- ScZr2Sn [Cmcm]: GGA-PBEsol average linear CTE at 300 K from full quasi-harmonic PBEsol calculations 10.1 ppm/°C, fraction of the positive thermal expansion canceled by negative-Grüneisen modes at 300 K (PBEsol) 0.0 %